Compound & Case & Functional & Result \\
\hline
[Si(C2H4NO2)2(OH)2] (solvent: water) & octahedral, singlet, ligand bound by 2 amine N and 2 carboxyl O; ligand, in any protonation state: glycinate & B3LYP-D4/C-PCM with 12 explicit outer waters & mean bond length from Si to the ligand's carboxyl O 1.835 Å; mean bond length from Si to the ligand's amine N 1.929 Å; mean bond length from Si to hydroxide 1.714 Å; number of hydrogen bonds donated to the outer waters 4; number of hydrogen bonds accepted from the outer waters 5 \\
monoanion [Si(C2H3O2)2(OH)3]⁻ in water solution & trigonal bipyramidal, singlet, ligand bound by 2 carboxyl O; ligand, in any protonation state: acetate & B3LYP-D4/C-PCM with 12 explicit outer waters & mean bond length from Si to the ligand's carboxyl O 1.850 Å; mean bond length from Si to hydroxide 1.659 Å; number of hydrogen bonds donated to the outer waters 1; number of hydrogen bonds accepted from the outer waters 6 \\
monoanion [Si(C2H3O2)(OH)4]⁻ in water solution & trigonal bipyramidal, singlet, ligand bound by 1 carboxyl O; ligand, in any protonation state: acetate & B3LYP-D4/C-PCM with 12 explicit outer waters & mean bond length from Si to the ligand's carboxyl O 1.904 Å; mean bond length from Si to hydroxide 1.693 Å; number of hydrogen bonds donated to the outer waters 2; number of hydrogen bonds accepted from the outer waters 8 \\
monoanion [Si(C2O4)(OH)3]⁻ in water solution & trigonal bipyramidal, singlet, ligand bound by 2 carboxyl O; ligand, in any protonation state: oxalate & B3LYP-D4/C-PCM with 12 explicit outer waters & mean bond length from Si to the ligand's carboxyl O 1.822 Å; mean bond length from Si to hydroxide 1.675 Å; number of hydrogen bonds donated to the outer waters 3; number of hydrogen bonds accepted from the outer waters 6 \\